DFT results

Formula	Space group	Case	Method	Remark	Result	lab value
(111) surface of silicon with one F atop every top-layer Si atom	-	etch step (*Si)3SiF + F2(g) → (*Si)2SiF2 + *SiF (F2 breaking the Si-Si back bond), 1.15 nm² surface cell	RPBE//r²SCAN+rVV10	not checked against measurements	reaction energy with the separated reactants as the zero of energy -5.57 eV	-
(331)-oriented cubic Cu surface	Fm-3m, #225	non-reconstructed, misoriented from the (111) plane	RPBE on rescaled PBEsol geometries	not checked against measurements	γ_surf 1.3 J m-2	Cu (Fm-3m): mean surface energy = 1.67 J/m² (near melting point)
gas-phase reaction InH2Br → InH + HBr	-	-	r²SCAN-D4//PBE0-D3(BJ)	not checked against measurements	298 K reaction enthalpy 154.7 kJ mol⁻¹	-
gas-phase reaction SnCl3(NHEt) → SnCl3(NH2) + C2H4	-	-	ωB97M(2)//PBE0-D3(BJ)	not checked against measurements	298 K reaction enthalpy 71.3 kJ mol⁻¹	-